DFT results

Task: estimate the HSE06 ΔSCF on r2SCAN+rVV10 geometries result for a Cl atom (bonded to 2 Hf of the surface; Cl-surface Hf 2.51 to 2.79 Å) of reacted Si2Cl6 (split into Cl4Si2 (on O) and 2 × Cl (on Hf)) on bare monoclinic HfO2(001) (coverage 0.95 per nm²) (remark: its lab check passed, but had no case like this; the surface is metastable, as it has a lower form; other products may be lower).
Answer: core-level Cl 2p3/2 binding energy (from the vacuum level of the adsorbate-free surface, calibrated to one measured line) 204.90 eV

Q: What does RPBE//rev-vdW-DF2 give for the reaction Ni(CH<sub>2</sub>CHCH<sub>2</sub>)<sub>2</sub>* → Ni(CH<sub>2</sub>CHCH<sub>2</sub>)* + CH<sub>2</sub>CHCH<sub>2</sub>* on Si-terminated NiSi<sub>2</sub>(111) precovered with 2.6 N(CH<sub>3</sub>)<sub>2</sub> per nm² (1.15 nm² cell)?
A: The energy of the transition state relative to the gas-phase reactant is 0.39 eV and the energy of the transition state less that on the clean surface, both relative to the gas is 1.84 eV.

Q: What does HSE06 on r2SCAN geometries give for a Zn atom (bonded to 4 O at 1.89 to 2.09 Å) in amorphous In-Zn oxide (In:Zn = 5:1) (defect-free, quenched sample 6) (remark: such values missed their lab check; a learned potential made the glass)?
A: The quadrupole coupling C_Q of ⁶⁷Zn is -19.2 MHz.

Task: estimate the r²SCAN result for an O atom (bonded to 3 In at 2.06 to 2.14 Å) (the lower in coupling of 2 such) in amorphous In2O3 (defect-free, quenched sample 6) (remark: such values missed their lab check; a learned potential made the glass).
Answer: quadrupole coupling C_Q of ¹⁷O 4.03 MHz and field-gradient asymmetry η 0.45